Q: What does GGA-PBEsol give for cubic MnTiBa₂O₆ in Fm3̄m (remark: not the ground state; doubtful)?
A: The m_h* (harmonic average over directions) is 3.191 m_0.

Task: estimate the GGA-PBEsol result for orthorhombic CrMnF₄ in Cmmm.
Answer: ρ_calc 4.051 g cm⁻³, ⟨d_NN⟩ 2.023 Å, a 6.642 Å, cell parameter along the b axis 6.719 Å, unit-cell parameter c 3.361 Å and avg. NN distance at the Cr site (6 neighbors) 2.071 Å

Task: estimate the GGA-PBE result for hexagonal Ga₂Sr in P6/mmm (+0.8% [11̄00] uniaxial strain).
Answer: DOS near E_F (about ±0.2 eV) 0.451 states/eV per atom and mean magnitude of the group velocity on the Fermi surface 5.416 10⁵ m/s

Q: What does GGA-PBE give for rhombohedral AlSc₄Y₂N₇ in R3m?
A: The ρ_calc is 4.773 g cm⁻³, the ⟨d_NN⟩ is 2.275 Å, the a is 3.243 Å, the unit-cell parameter c is 55.31 Å and the avg. NN distance at the Al site (6 neighbors) is 2.183 Å.

Task: estimate the rev-vdW-DF2 result for monoclinic PdZrS₄ in P2/m.
Answer: volume per atom 20.1 Å³ per atom

Task: estimate the r²SCAN result for SnSi3C in C2/m (remark: doubtful).
Answer: DOS near E_F (about ±0.2 eV) 0.298 states/eV per atom

Q: What does GGA-PBEsol give for monoclinic ZrTi₂VN₄ in P2/m?
A: The shortest Ti nearest-neighbour distance is 2.082 Å and the longest Ti bond length in the first coordination shell is 2.142 Å.

Q: What does PET-OMAD-S (machine-learned potential) give for orthorhombic GaInSc₂N₄ in Pmm2?
A: The volume per atom is 11.1 Å³ per atom.

Q: What does GGA-PBE give for tetragonal FeSrSiO₂ in P4/mmm?
A: The DOS near E_F (about ±0.2 eV) is 0.483 states/eV per atom, the electron spin polarization in an energy window around E_F is -21.29 % and the highest spin magnetic moment among all atomic sites is 2.518 μ_B.

Task: estimate the HSE06@PBE result for tetragonal SnBaF₄ in P4/nmm.
Answer: computed E_gap 4.42 eV

Task: estimate the GGA-PBE result for orthorhombic ordered Sn₀.₅Ge₀.₅N in Ima2 ((001) biaxial strain, ε_∥ = +1%, ε_⊥ = 0).
Answer: computed smallest direct gap 1.560 eV

Q: What does GFN1-xTB (tight binding) give for rhombohedral Al₃In₂P₂As₃ in R3m?
A: The K_0 is 64 GPa.